First-principles data

When the reaction SiClCH3* → CH3* + SiCl* on Mo(110) is calculated with RPBE//rev-vdW-DF2 (remark: not checked against measurements), the reaction energy (each species adsorbed separately) is -0.72 eV.